Calculated properties

r2SCAN gives the Ta-doped Σ3 (112)[1-10] symmetric tilt grain boundary of fcc Ir (1.38 solute atoms per nm²) (remark: this method missed its lab check; the solute's site lies off the boundary plane) an energy change on moving the solute from its most stable bulk Ir site to the most stable segregation site (negative if bound) of 0.17 eV.